Calculated properties

formula; case; method; remark; binding energy of occupied level 2 (counted from the highest, with levels of like energy grouped) [eV]; binding energy of occupied level 3 (counted from the highest, with levels of like energy grouped) [eV]; binding energy of occupied level 4 (counted from the highest, with levels of like energy grouped) [eV]; binding energy of occupied level 5 (counted from the highest, with levels of like energy grouped) [eV]; binding energy of occupied level 6 (counted from the highest, with levels of like energy grouped) [eV]; binding energy of occupied level 7 (counted from the highest, with levels of like energy grouped) [eV]
gaseous ZnEt(OSiH3); name: ethyl(siloxo)zinc; G0W0@ωB97X-D3(BJ)//ωB97X-D3(BJ); not checked against measurements; 10.7; 11.0; 12.7; 12.9; 13.0; 13.2